Simulation summary

Compound & Symmetry & Method & Enthalpy of formation [eV atom⁻¹] \\
\hline
Li3TaMo2Os2Ir4 & P-3m1, no. 164 & r2SCAN+rVV10 & -0.27 \\
CuBe18BSe20 & P-42m, no. 111 & DFT-HSE06 & -0.86 \\